Computed values

r2SCAN gives Sc7Sn3C2 (space group Cmmm) a formation enthalpy of -0.83 eV/atom.
r2SCAN gives Rb2SbO(OH)5 (space group P-1, no. 2) a formation enthalpy of -1.43 eV/atom.
r2SCAN predicts that LaAgGa6 (space group P4/mmm) has a formation enthalpy of -0.38 eV/atom.
r2SCAN predicts that Sr4SnN4 (space group P-1, no. 2) has a formation enthalpy of -0.69 eV/atom.
r2SCAN predicts that Pd15CuZn4 (space group P4/mmm, no. 123) has a formation enthalpy of -0.27 eV/atom.
r2SCAN predicts that Pt6SnGe (space group P4/mmm, no. 123) has a formation enthalpy of -0.30 eV/atom.
r2SCAN+rVV10 predicts that BaAuSe3 (space group P21/m, no. 11) has a formation enthalpy of -0.91 eV/atom.
r2SCAN+rVV10 gives BiSb2 (space group Cm, no. 8) a formation enthalpy of 0.00 eV/atom.
r2SCAN gives MgCrIr2 (space group P4/mmm, no. 123) a formation enthalpy of -0.32 eV/atom.
r2SCAN+rVV10 gives C4H2KN5O6 (space group P21/c, no. 14) a formation enthalpy of -0.27 eV/atom.
r2SCAN gives NbOs2Ir (space group P4/mmm, no. 123) a formation enthalpy of -0.30 eV/atom.
r2SCAN gives Sr3Rh2Pd2As4 (space group P-3m1) a formation enthalpy of -0.95 eV/atom.
r2SCAN+rVV10 gives Hg2TeI (space group Ima2, no. 46) a formation enthalpy of -0.16 eV/atom.
r2SCAN gives CaLuGaO4 (space group Pnma, no. 62) a formation enthalpy of -3.08 eV/atom.
r2SCAN gives Zr6CuGa2 (space group P-62m, no. 189) a formation enthalpy of -0.36 eV/atom.
Experiment gives ZnSe (F-43m) a formation enthalpy of -0.8456 eV/atom. r2SCAN gives zinc selenide (ZnSe) (space group P63mc, no. 186) a formation enthalpy of -0.85 eV/atom.
r2SCAN predicts that Sc2Pd9Sn (space group P4/mmm) has a formation enthalpy of -0.75 eV/atom.
r2SCAN predicts that Sr2AuAl7 (space group P-4m2, no. 115) has a formation enthalpy of -0.36 eV/atom.
r2SCAN predicts that ScRh2Sn2 (space group Pmmn) has a formation enthalpy of -0.77 eV/atom.
r2SCAN+U+rVV10 gives RbLiMnI4 (space group I-4, no. 82) a formation enthalpy of -1.19 eV/atom.
r2SCAN gives Hf2CoCu (space group P21/m) a formation enthalpy of -0.23 eV/atom.
r2SCAN gives NiPd14Au (space group Amm2, no. 38) a formation enthalpy of 0.01 eV/atom.
r2SCAN+rVV10 gives Na3BaSr2As2P (space group Amm2) a formation enthalpy of -1.04 eV/atom.
r2SCAN+rVV10 gives Ca6PoSe5 (space group C2/m, no. 12) a formation enthalpy of -2.19 eV/atom.
r2SCAN+U predicts that CsCeZn2Br8 (space group R-3) has a formation enthalpy of -1.60 eV/atom.
r2SCAN predicts that HfV2B4 (space group Immm, no. 71) has a formation enthalpy of -0.89 eV/atom.
r2SCAN+rVV10 gives Ba2Au3ZnBi4 (space group P-4m2) a formation enthalpy of -0.53 eV/atom.
r2SCAN+U predicts that Hg2CdMnO6 (space group P-1) has a formation enthalpy of -0.93 eV/atom.
r2SCAN+rVV10 predicts that La4Bi2N2S (space group C2/m) has a formation enthalpy of -1.62 eV/atom.
r2SCAN gives Cs2SiH4F2 (space group C2/m, no. 12) a formation enthalpy of -1.30 eV/atom.
r2SCAN+rVV10 predicts that CsYbInSe3 (space group Cmcm, no. 63) has a formation enthalpy of -1.48 eV/atom.
r2SCAN+rVV10 gives Ni5SnTe2 (space group I4/mmm, no. 139) a formation enthalpy of -0.21 eV/atom.